Simulation summary

Task: estimate the vdW-DF2 result for RuSn8 (P-62m).
Answer: average volume per atom 30.2 Å³/atom

Q: What does WC give for Ag_Au in tetragonal Au1 Cu2 (I4/mmm) (6.25% Ag doping)?
A: The near-Fermi-level density of states (DOS, window half-width ≈ 0.4 eV) is 0.292 states/eV per atom.